Computed values

| crystal | method | remark | adsorption energy from the free atom (negative if bound) [eV] |
|---|---|---|---|
| single Cu adatom on one layer of pseudomorphic Rh on Ru(0001) | r²SCAN+rVV10 | this method missed its lab check on metal adatoms; the added element's arrangement is assumed | -3.406 |
| Cu self-adatom on Cu(111) with 25 at.% Si in the outermost layer | PBEsol | the same calculation in r2SCAN+rVV10 missed its lab check on metal adatoms; the added element's arrangement is assumed | -3.067 |
| P_1 on Mo(110) | PBEsol | not checked against measurements | -6.221 |
| N_1 on W(110) | RPBE | not checked against measurements | -6.637 |
| Mo monomer on Ta(110) with a quarter of the first-layer atoms replaced by Mg | RPBE | the same calculation in r2SCAN+rVV10 missed its lab check on metal adatoms; the adatom is metastable, as it's lower once it enters or rearranges the surface; the added element's arrangement is assumed | -4.543 |